r²SCAN gives AlInMg2O5 (R3m, no. 160) a calculated direct band gap of 3.34 eV.
r2SCAN+rVV10 predicts that Cd3HgTe2Se2(110) surface (Pmn2_1, no. 31) has a surface formation energy of 0.33 J m⁻².
G0W0 with spin-orbit coupling gives VAg2CsSe3S (Ama2, no. 40) a calculated band gap of 1.98 eV.
HSE06 predicts that Gd2BeO4 (Pnma) has a calculated direct band gap of 5.35 eV, a ρ of 6.77 g/cc and an energy relative to competing phases of 26 meV atom⁻¹.
r²SCAN gives CrMn4Si2 (Ibam) a formation energy of -0.21 eV/atom.
r2SCAN+D4 gives AsTe2 (C2) a calculated band gap of 0.69 eV.
r²SCAN predicts that Mn3Bi2YO11(100) surface (Pn-3, no. 201) has a surface formation energy of 1.02 J m⁻².
r²SCAN gives C15 Fe2Zr (Fd-3m, no. 227) a magnetization M of 1.19 μB/atom. In experiments on it, the saturation moment per atom is 1.04 μB (cubic Laves, polycrystal, 4.2 K, saturation magnetization).
an optimally tuned hybrid (PBE-based, with a spin-orbit correction) gives MgIn2S4 (Imma) a calculated band gap indirectness (E_dir − E_g) from the optimally tuned hybrid of 0.00 eV.
r2SCAN+rVV10 gives Ba2PbMoO6 (P21/c) a magnetization M of 0.00 μB/atom.
r2SCAN+rVV10 predicts that BiAu2ThLa4 (I4/mcm, no. 140) has a cell volume per atom of 30.6 Å3/atom.
r2SCANh gives Sn7Cs8PoI8O48 (P3, no. 143) a cell volume per atom of 18.4 Å3/atom.
r²SCAN gives NbCeBa2N4 (P4mm, no. 99) a cell volume per atom of 19.0 Å3/atom.
r²SCAN predicts that NiTiScSi2(20-1) surface (C2/m, no. 12) (treated as non-magnetic) has a workfunction of 3.29 eV.
r²SCAN predicts that Mo8Ca8Ba15O48 (F-43m, no. 216) has a calculated band gap of 0.00 eV.
r²SCAN predicts that Ag3Ba4Si20 (P-43n, no. 218) has a magnetization M of 0.00 μB/atom.
r²SCAN predicts that RbBa2TaNb2O10 (Cmcm) has a formation energy of -3.02 eV/atom.
r²SCAN gives Zn3Ta4O13 (P-1) a cell volume per atom of 11.5 Å3/atom.
r²SCAN gives Ni2CsB2 (Cmcm, no. 63) a cell volume per atom of 18.4 Å3/atom.
r2SCAN+rVV10 predicts that tetraindium triselenide (Pnnm, no. 58) has a formation energy of -0.55 eV/atom.
r²SCAN gives Be2Cu2Ni (P4/mmm, no. 123) (remark: the magnetic order is undecided) a magnetization M of 0.00 μB/atom.
HSE06 gives Ba3Ca4H12BrCl (P-6) a calculated band gap of 4.15 eV.
HSE06 with spin-orbit coupling where it matters, over all directions predicts that cadmium gallium oxide (R-3m, no. 166) has a m_e* of 0.26 m₀.
r²SCAN gives ThCu2Si2 (I4/mmm) a magnetization M of 0.00 μB/atom.